the gas-phase dissociative ionization e⁻ + PhSH → C6H5S⁺ (SMILES [S]c1ccccc1) + H + 2 e⁻, parent molecule: benzenethiol by PBE0-D3(BJ)//ωB97X-D3(BJ) (remark: not checked against measurements; a ground state's spin is unsure) => Eth (thermochemical, 0 K) 11.67 eV
α-Al2O3 (R-3c, #167), aluminum-site zirconium, charge 0, spin 1/2, about C1 symmetry, nucleus: Al with 6 O at 1.84 to 2.01 Å, 3.5 Å from the atom with the most spin by r2SCAN on HSE06 geometries => quadrupole coupling constant CQ(²⁷Al) -5.83 MHz, atomic spin population (Voronoi partitioning) 0.005 electrons
amorphous In-Ga mixed oxide with a molar In-to-Ga ratio of 1:1, O atom (bonded to 3 In and 1 Ga; 3.06 Å from the defect) at an O vacancy holding two H (charge +2; as one H on metal and a hydroxyl; the missing O was bonded to 1 In and 2 Ga; nearest metals Ga at 1.6 Å, In at 2.1 Å, Ga at 2.7 Å, Ga at 3.0 Å and In at 3.2 Å) by LAK on r2SCAN geometries (remark: such values missed their lab check; a learned potential made the glass) => ¹⁷O QCC (C_Q) -3.86 MHz
SiH2SiH2 adsorbed on Si-terminated C49-TiSi2(021) (axes a < c < b) by RPBE//rev-vdW-DF2 (remark: the same calculation in rev-vdW-DF2 missed its lab check) => formation energy with SiH4(g) and H2(g) as reference states -0.76 eV